{"compound": "polar orthorhombic HfO₂", "space_group": "Pca2₁", "system": "Sᵢ, in the energetically most favorable arrangement on its migration route", "method": "r²SCAN", "remark": "a rival form or path lies close; not checked against measurements", "relaxation volume (charge -2, Fermi level at the valence band top) [Å³]": 19.1, "relaxation volume (charge -2, Fermi level at the conduction band bottom) [Å³]": 15.5}